{"compound": "the gas-phase reaction Ti(NMe2)4(AsH3) → Ti(NMe2)4 + AsH3", "method": "PBE0-D3(BJ)", "remark": "a ligand is only loosely held", "Ti-As distance to the leaving ligand in the reactant [Å]": 4.036, "total Wiberg-Mayer bond order to the leaving ligand": 0.00, "Bader charge on the leaving ligand in the reactant [e]": 0.00, "electronic dissociation energy to unrelaxed fragments [kJ/mol]": 23}